We ran DFT-r2SCAN on Ca2AgBiS4 [Fmm2, #42] and found that its powder d is 79.6 pm/V, its largest d with pump and harmonic polarised alike is 138 pm/V and its Miller ratio is 0.148 pm/V.

We ran DFT-r2SCAN on Nb3Sb2Te5 [I-43m] and found that its powder d is 9.57 pm/V, its largest d with pump and harmonic polarised alike is 13.1 pm/V, its refractive index is 4.648 and its Miller ratio is 0.001 pm/V.